Crystal & Space group & System & Theory & Remark & Anisotropic ¹⁹³Ir hyperfine constant b (A∥ = a + 2b) [MHz] \\
\hline
α-Al2O3 & R-3c & Ir on Al's site, charge -3, spin 1/2, about C1 symmetry, nucleus: Ir with 3 O at 1.98 to 2.25 Å, part of the defect and with the most spin & PBEsol on HSE06 geometries & transition-metal guests' couplings missed their lab check; this charge is never the stable one; the orbital term is left out, and may be large; the isotropic part lacks core polarization & -15.7 \\